scalar-relativistic LDA predicts that a neutral Zn atom interacting with a neutral Pb atom in vacuum (ΔE = E_pair − ΣE_atom, lowest electronic state identified) (remark: not checked against measurements) has an interaction energy (0.35 Å apart) of 8549.1 eV, an interaction energy (0.4 Å apart) of 5876.7 eV, an interaction energy (0.45 Å apart) of 4158.7 eV, an interaction energy (0.5 Å apart) of 2980.0 eV, an interaction energy (0.6 Å apart) of 1569.5 eV and an interaction energy (0.7 Å apart) of 881.7 eV. scalar-relativistic LDA predicts that an isolated pair of neutral Cd and Tl atoms (lowest electronic state found, relative to the separate atoms) (remark: not checked against measurements) has an interaction energy (0.4 Å apart) of 8512.6 eV, an interaction energy (0.45 Å apart) of 5945.3 eV, an interaction energy (0.5 Å apart) of 4296.1 eV, an interaction energy (0.6 Å apart) of 2406.5 eV, an interaction energy (0.7 Å apart) of 1392.1 eV and an interaction energy (0.8 Å apart) of 827.6 eV. scalar-relativistic r2SCAN predicts that a neutral F atom interacting with a neutral Ge atom in vacuum (ΔE = E_pair − ΣE_atom, lowest electronic state identified) (remark: not checked against measurements) has an interaction energy (0.45 Å apart) of 783.5 eV, an interaction energy (0.5 Å apart) of 572.2 eV, an interaction energy (0.6 Å apart) of 324.7 eV, an interaction energy (0.7 Å apart) of 195.2 eV, an interaction energy (0.8 Å apart) of 117.4 eV and an interaction energy (0.9 Å apart) of 67.02 eV. scalar-relativistic ωB97M-V predicts that a neutral P atom interacting with a neutral Tc atom in vacuum (ΔE = E_pair − ΣE_atom, lowest electronic state identified) (remark: not checked against measurements) has an interaction energy (1.1 Å apart) of 63.12 eV, an interaction energy (1.2 Å apart) of 38.66 eV, an interaction energy (1.3 Å apart) of 23.41 eV, an interaction energy (1.4 Å apart) of 13.13 eV, an interaction energy (1.5 Å apart) of 6.515 eV and an interaction energy (1.6 Å apart) of 2.311 eV. scalar-relativistic ωB97M-V predicts that a neutral Al atom interacting with a neutral Ti atom in vacuum (ΔE = E_pair − ΣE_atom, lowest electronic state identified) (remark: not checked against measurements) has an interaction energy (1.6 Å apart) of 5.773 eV, an interaction energy (1.8 Å apart) of 2.548 eV, an interaction energy (2 Å apart) of 0.637 eV and an interaction energy (2.2 Å apart) of -0.357 eV. scalar-relativistic ωB97M-V predicts that a neutral Nb atom interacting with a neutral Tc atom in vacuum (ΔE = E_pair − ΣE_atom, lowest electronic state identified) (remark: not checked against measurements) has an interaction energy (1.3 Å apart) of 31.91 eV, an interaction energy (1.4 Å apart) of 15.74 eV, an interaction energy (1.5 Å apart) of 6.133 eV, an interaction energy (1.6 Å apart) of 0.703 eV, an interaction energy (1.8 Å apart) of -3.308 eV and an interaction energy (2 Å apart) of -3.672 eV. scalar-relativistic PBE0 predicts that a neutral Ni atom interacting with a neutral Rb atom in vacuum (ΔE = E_pair − ΣE_atom, lowest electronic state identified) (remark: not checked against measurements) has an interaction energy (0.25 Å apart) of 10536.0 eV, an interaction energy (0.3 Å apart) of 6929.0 eV, an interaction energy (0.35 Å apart) of 4584.2 eV, an interaction energy (0.4 Å apart) of 3171.1 eV, an interaction energy (0.45 Å apart) of 2279.5 eV and an interaction energy (0.5 Å apart) of 1663.5 eV. scalar-relativistic ωB97M-V gives a neutral Lu atom interacting with a neutral Hf atom in vacuum (ΔE = E_pair − ΣE_atom, lowest electronic state identified) (remark: not checked against measurements) an interaction energy (0.4 Å apart) of 9729.4 eV, an interaction energy (0.45 Å apart) of 6737.2 eV, an interaction energy (0.5 Å apart) of 4776.0 eV, an interaction energy (0.6 Å apart) of 2448.1 eV, an interaction energy (0.7 Å apart) of 1310.2 eV and an interaction energy (0.8 Å apart) of 738.8 eV. scalar-relativistic r2SCAN predicts that a neutral Ge atom interacting with a neutral Cd atom in vacuum (ΔE = E_pair − ΣE_atom, lowest electronic state identified) (remark: not checked against measurements) has an interaction energy (0.8 Å apart) of 444.3 eV, an interaction energy (0.9 Å apart) of 280.6 eV, an interaction energy (1 Å apart) of 174.9 eV, an interaction energy (1.1 Å apart) of 108.8 eV, an interaction energy (1.2 Å apart) of 68.34 eV and an interaction energy (1.3 Å apart) of 43.42 eV. scalar-relativistic LDA predicts that a neutral Ni atom interacting with a neutral Cs atom in vacuum (ΔE = E_pair − ΣE_atom, lowest electronic state identified) (remark: not checked against measurements) has an interaction energy (0.7 Å apart) of 702.8 eV, an interaction energy (0.8 Å apart) of 419.6 eV, an interaction energy (0.9 Å apart) of 249.9 eV, an interaction energy (1 Å apart) of 150.0 eV, an interaction energy (1.1 Å apart) of 91.23 eV and an interaction energy (1.2 Å apart) of 55.97 eV. scalar-relativistic ωB97M-V gives an isolated pair of neutral Ar and Pb atoms (lowest electronic state found, relative to the separate atoms) (remark: not checked against measurements; lacks spin-orbit coupling, which matters here) an interaction energy (1.6 Å apart) of 19.86 eV, an interaction energy (1.8 Å apart) of 9.609 eV, an interaction energy (2 Å apart) of 4.609 eV, an interaction energy (2.2 Å apart) of 2.155 eV, an interaction energy (2.4 Å apart) of 0.953 eV and an interaction energy (2.6 Å apart) of 0.376 eV. scalar-relativistic LDA predicts that a neutral F atom interacting with a neutral Si atom in vacuum (ΔE = E_pair − ΣE_atom, lowest electronic state identified) (remark: not checked against measurements) has an interaction energy (1.4 Å apart) of -6.281 eV.